DFT results

Crystal, Space group, Functional, Interband ε2 (3 eV), Interband ε2 (5 eV)
intermetallic NiIrSn₄, No. 123, r2SCAN, 11, 12